aqueous-phase oxidation of the germanium–silicon bond in GeH(SiH₃)₂-SiH₃ (a model cluster for SiGe) using H₂O₂ as the oxidant along with HF, stepwise oxidation mechanism, with 3 additional explicit waters, etchant as a preformed complex at 1 M; r²SCAN-D4/SMD//B3LYP-D4 (remark: this method missed its lab check; the change with temperature is unreliable; ωB97M-V's barriers for Ge and SiGe are far above those from measured etch rates); log10 of the pseudo-first-order Eyring rate constant per bond in s⁻¹ at 80 °C and 1 mol/L preassociated etchant: -3.6
acid hydrolysis of the Si–N bond in the silicon nitride cluster model SiF₃-N(SiH₃)₂ by H₃O⁺ in aqueous solution, 1 M etchant, no further explicit water, associative path; LC-ωPBE-D3(BJ)/SMD//B3LYP-D4 (remark: this method missed its lab check; the change with temperature is unreliable; with so few waters the barrier may be far off; ωB97M-V's Si-N barriers are far below those from measured etch rates); log10 of the per-bond transition state theory rate in s⁻¹ at 80 °C in 1 M etchant: -2.7; log10 of the per-bond transition state theory rate in s⁻¹ at 160 °C in 1 M etchant: -1.0
Ge–O bond cleavage in Ge(OH)₃-OSiH₃ (a cluster model of SiGe oxide) by aqueous OH⁻, plus 4 explicit H2O, etchant conc. 1 M, proceeding associatively; PBE0-D3(BJ)/SMD//B3LYP-D4 (remark: this method missed its lab check; the change with temperature is unreliable); log10 of the per-bond transition state theory rate in s⁻¹ at 80 °C in 1 M etchant: 8.5
the aqueous oxidation of the Si-H bond of Si(SiH3)(SnH3)(OH)-H (a cluster model of SiGeSn) by H2O2, 3 further explicit waters, etchant at 1 mol/L, one-step oxidation; ωB97M-V/C-PCM//B3LYP-D4 (remark: this method missed its lab check; the change with temperature is unreliable; a lower path may exist); log10 of the per-bond transition state theory rate in s⁻¹ at 80 °C in 1 M etchant: -9.5